1. Ag₅Cu₃ (P2/m): AM05 near-Fermi-level density of states (DOS, window half-width ≈ 0.2 eV) 0.310 states/eV per atom
2. Y₂MnZrS₆ (R3), (101̄0) plane strained biaxially by +1.6%: LDA highest spin moment of any atom 4.324 μB
3. MgRuCo₂C (P4/mmm): PBEsol+SOC magnetic moment 0.36 μB/atom
4. CHN₅O₃ (Cc): SevenNet-0+D3(BJ) (machine-learned potential) enthalpy of formation -0.02 eV atom⁻¹
5. Cu₃Pt₂Ni (P3m1): LDA magnetic moment 0.06 μB/atom
6. ScInGaAlAs₄ (Pm), under an applied pressure of 2 GPa: PBEsol volume per atom 24.6 A^3/atom
7. NiZnC₆N₆ (Fm3̄m): HSE06 average electron effective mass 3.24 m0
8. Nb₃CoNi₂Si₃ (P3m1): PBEsol enthalpy of formation -0.19 eV atom⁻¹
9. Cr₄Ru (I4/m), (100) plane strained biaxially by -1%: r2SCAN c 2.819 Å, crystallographic density D_x 8.814 g/cm³, mean NN distance 2.431 Å, shortest Ru–neighbor distance in the first coordination shell 2.536 Å, distance from ruthenium to the furthest atom in its first coordination sphere 2.819 Å, out-of-plane strain ε_⊥ for the (100) orientation 0.984 %
10. FeNbO₃ (R3̄): PET-OMat-S (machine-learned potential) lowest optical-branch frequency at the BZ center (negative for an imaginary mode) -213.4 1/cm
11. RbNiF3 (Pm-3m), on the lattice of KNiF3: r2SCAN mean NN distance 2.162 Å, avg. NN distance at the Rb site (12 neighbors) 2.824 Å
12. MgLi₂SiS₄ (C2): B3LYP strong-absorption edge at α = 10 × 10⁴ cm⁻¹ 5.757 eV, reflectance (589 nm) 12.31 %, 589 nm refractive index 2.081, absorption index k at 589 nm 0.000, 193 nm refractive index 3.091, absorption index k at 193 nm 0.512
13. La₆Co₂Mn (P3̄1m): SevenNet-0 (machine-learned potential) elastic stiffness coefficient c11 12.15 GPa, elastic stiffness coefficient c12 45.76 GPa, elastic stiffness coefficient c13 27.39 GPa, elastic stiffness coefficient c33 37.74 GPa, elastic stiffness coefficient c44 3.34 GPa
14. C₆H₁₅N₃O₇ (P2₁), under an applied pressure of 0.5 GPa: LDA computed band gap E_g 3.49 eV
15. Sn₂BiNbO₆ (R3), +1.5% uniaxial deformation along [112̄0]: r2SCAN+rVV10 volume per atom 17.6 A^3/atom
16. NiC₂N₂SeS (Cm), parallel spins: GW (G0W0 from r2SCAN) (remark: doubtful) computed band gap E_g 2.72 eV
17. Pt₅Ti₂Al₇ (Cmmm): r2SCAN crystallographic density D_x 10.15 g/cm³, mean NN distance 2.700 Å, lattice parameter a 3.981 Å, b 28.09 Å, c 3.686 Å, avg. NN distance at the Ti site (12 neighbors) 2.758 Å
18. CrSn2O6 (P42/mnm), -2.4% uniaxial strain along [110]: r2SCAN magnetic moment 0.22 μB/atom
19. TiNb₂CrN₄ (R3m): PET-OMat-S (machine-learned potential) bulk modulus 280 GPa
20. SrAg₂SiTe₃Se (P1): r2SCAN volume per atom 29.6 A^3/atom
21. CdPd₂Zn (Fm3̄m): SCAN near-Fermi-level density of states (DOS, window half-width ≈ 0.2 eV) 0.387 states/eV per atom, average Fermi velocity 8.359 10⁵ m/s
22. Ta₂WFe (P4/mmm), ISPIN = 1: BLYP+SOC near-Fermi-level density of states (DOS, window half-width ≈ 0.4 eV) 0.781 states/eV per atom
23. YLu3Cu4C4 (Cmmm): HSE06 (remark: doubtful: it includes the strain energy of another functional's geometry) energy relative to the I4̄2m ordering 0.877 meV per atom
24. Ru₂PtNiAl₄ (P4mm): LDA (VWN) computed band gap E_g 0.00 eV
25. TaNb₃Co₂Si₄ (Cm): HSE06 enthalpy of formation -0.65 eV atom⁻¹
26. Mo₂Re₂S₇Te (Pm): r2SCAN+D3(BJ) computed band gap E_g 0.00 eV
27. CaMgOS (P6₃mc): MACE-MPA-0 (machine-learned potential) lowest optical-branch frequency at the BZ center (negative for an imaginary mode) 98.00 1/cm
28. MgLa₂TiO₆ (R3̄): r2SCAN crystallographic density D_x 6.105 g/cm³, mean NN distance 2.056 Å, lattice parameter a 5.589 Å, c 13.45 Å, avg. NN distance at the Ti site (6 neighbors) 1.958 Å
29. In₃AlN₂As₂ (Pmm2): PBEsol volume per atom 19.5 A^3/atom
30. hcp Cd (P63/mmc), at 4.5 GPa: PBEsol near-Fermi-level density of states (DOS, window half-width ≈ 0.2 eV) 0.240 states/eV per atom
31. PtGeS (Pca2₁): mBJ direction-averaged hole mass m_h (harmonic mean) 0.431 m0
32. MoP2 (Cmc21): PBEsol+SOC (remark: doubtful: it includes the strain energy of another functional's geometry) ΔE relative to C2/m -16.89 meV per atom